crystal  space group  system  functional  remark  result
Hf2V3NbN6  P-6m2  in the unit cell of Hf2Ta3NbN6  DFT-PBEsol  -  density of states N(E) averaged over approximately EF ± 0.4 eV 0.467 states/eV per atom
BaNiSi  P4/nmm  -  AM05  -  density of states N(E) averaged over approximately EF ± 0.4 eV 0.751 states/eV per atom
Ca2PdAuP2  Amm2  -  HSEsol  doubtful  density of states N(E) averaged over approximately EF ± 0.4 eV 0.172 states/eV per atom
Mg3Ir2Ag  P4/mmm  -  DFT (LDA)  -  density of states N(E) averaged over approximately EF ± 0.4 eV 0.427 states/eV per atom
Hf2TaV3C4  C2  -  DFT-r2SCAN  -  density of states N(E) averaged over approximately EF ± 0.4 eV 0.355 states/eV per atom; frequency of the highest optical mode at Γ in the computed cell 771.1 cm-1; enthalpy of mixing ΔH_mix from the Immm end members HfV2C2 and HfTa2C2 20.52 meV atom⁻¹
paramontroseite VO2  Pnma  (001) biaxial strain, ε = -2%  optPBE-vdW  -  density of states N(E) averaged over approximately EF ± 0.4 eV 0.493 states/eV per atom; spin polarization near EF 89.02 %; maximum local spin moment 1.023 μB; E(ε) − E(0) 5.892 meV atom⁻¹; average in-plane stress (σxx + σyy)/2 (tensile > 0) -4.289 GPa
Y6Hg2AlIn3  I4mm  -  DFT-r2SCAN  -  density of states N(E) averaged over approximately EF ± 0.4 eV 0.599 states/eV per atom
RuNi2Al3  P4/mmm  -  DFT-PBEsol  -  density of states N(E) averaged over approximately EF ± 0.4 eV 0.398 states/eV per atom
Ti2MoC2Si  P6_3mc  -  DFT-r2SCAN  -  density of states N(E) averaged over approximately EF ± 0.4 eV 0.345 states/eV per atom
Ti3C2P  P6_3/mmc  -  N12  -  density of states N(E) averaged over approximately EF ± 0.4 eV 0.388 states/eV per atom
Sc3Bi2Se  C2/m  -  SCAN  -  density of states N(E) averaged over approximately EF ± 0.4 eV 0.438 states/eV per atom
TiRe3S6Te2  P3m1  -  HSE06+D3(BJ)  -  density of states N(E) averaged over approximately EF ± 0.4 eV 0.390 states/eV per atom; spin polarization near EF 13.36 %; maximum local spin moment 0.539 μB
AlCo6P4  P-6m2  -  DFT-HSE06  -  density of states N(E) averaged over approximately EF ± 0.4 eV 0.379 states/eV per atom
VHg2  I4/mmm  -  DFT-HSE06  doubtful: the cell isn't fully relaxed  density of states N(E) averaged over approximately EF ± 0.4 eV 0.391 states/eV per atom; maximum local spin moment 2.871 μB
Ta2Nb4Mo5W  Cm  -  DFT-HSE06  -  density of states N(E) averaged over approximately EF ± 0.4 eV 0.618 states/eV per atom; enthalpy of mixing ΔH_mix from the P2/m end members TaNb2Mo3 and TaNb2W3 -0.012 meV atom⁻¹
FeRh5  P2/m  -  DFT-r2SCAN  -  density of states N(E) averaged over approximately EF ± 0.4 eV 1.161 states/eV per atom; spin polarization near EF 18.90 %; frequency of the highest optical mode at Γ in the computed cell 255.9 cm-1; maximum local spin moment 3.357 μB
CaMgRh2N2  Fmmm  -  DFT-r2SCAN  -  density of states N(E) averaged over approximately EF ± 0.4 eV 0.390 states/eV per atom
V2Ni4Al3Ga3  I4/mmm  -  rVV10  -  density of states N(E) averaged over approximately EF ± 0.4 eV 0.548 states/eV per atom
CoPd2Al3  P4/mmm  -  LDA+SOC  -  density of states N(E) averaged over approximately EF ± 0.4 eV 0.448 states/eV per atom; maximum local spin moment 0.355 μB; maximum absolute local orbital moment 0.019 μB
Au2Ag2In3Sn5  Fmm2  -  DFT-HSE06  -  density of states N(E) averaged over approximately EF ± 0.4 eV 0.336 states/eV per atom; enthalpy of mixing ΔH_mix from the P4/mmm end members AuAgIn4 and AuAgSn4 -7.984 meV atom⁻¹
W2V2SSe7  P3m1  in the unit cell of W2Mo2SSe7  DFT (LDA)  -  density of states N(E) averaged over approximately EF ± 0.4 eV 0.339 states/eV per atom; spin polarization near EF -11.62 %; maximum local spin moment 0.795 μB
Hf2NiGa3  R-3m  -  HSE12s  -  density of states N(E) averaged over approximately EF ± 0.4 eV 0.565 states/eV per atom
Mn2SnNi9  P-3m1  -  MN15-L  -  density of states N(E) averaged over approximately EF ± 0.4 eV 0.749 states/eV per atom; spin polarization near EF -49.48 %; maximum local spin moment 4.004 μB
Cd3Sn3Se2Te4  C2/m  -  DFT-r2SCAN  -  density of states N(E) averaged over approximately EF ± 0.4 eV 0.158 states/eV per atom
NbTiSi  I4/mmm  -  DFT-r2SCAN  -  density of states N(E) averaged over approximately EF ± 0.4 eV 0.612 states/eV per atom
Ti6TaSiC4  P-6m2  -  DFT-HSE06  -  density of states N(E) averaged over approximately EF ± 0.4 eV 0.362 states/eV per atom
HfZr3Se6Te2  P3m1  (0001) biaxial strain, ε = +0.75%  rVV10  -  density of states N(E) averaged over approximately EF ± 0.4 eV 0.252 states/eV per atom; E(ε) − E(0) 1.079 meV atom⁻¹; average in-plane stress (σxx + σyy)/2 (tensile > 0) 0.824 GPa
MgLaScPt2  F222  -  vdW-DF-C09  -  density of states N(E) averaged over approximately EF ± 0.4 eV 0.752 states/eV per atom
LaYMn2Ru2P4  C222  -  DFT-HSE06  -  density of states N(E) averaged over approximately EF ± 0.4 eV 0.339 states/eV per atom; VRH shear modulus G 102.1 GPa; isotropic Young's modulus in the Voigt–Reuss–Hill (VRH) scheme 245.5 GPa; frequency of the highest optical mode at Γ in the computed cell 466.0 cm-1; enthalpy of mixing ΔH_mix from the I-4m2 end members LaMnRuP2 and YMnRuP2 15.12 meV atom⁻¹; ν_VRH 0.203
CaLa3Pd2Zn4  C2  -  DFT-PBEsol  -  density of states N(E) averaged over approximately EF ± 0.4 eV 0.660 states/eV per atom; VRH shear modulus G 27.22 GPa; isotropic Young's modulus in the Voigt–Reuss–Hill (VRH) scheme 71.84 GPa; frequency of the highest optical mode at Γ in the computed cell 243.0 cm-1; enthalpy of mixing ΔH_mix from the Immm end members Ca2PdZn2 and La2PdZn2 6.925 meV atom⁻¹; ν_VRH 0.319
SrIr2Ge2  Fmmm  -  DFT-r2SCAN  -  density of states N(E) averaged over approximately EF ± 0.4 eV 0.255 states/eV per atom; frequency of the highest optical mode at Γ in the computed cell 245.4 cm-1
VPd2Au  Fmmm  -  WC  -  density of states N(E) averaged over approximately EF ± 0.4 eV 0.762 states/eV per atom; maximum local spin moment 1.722 μB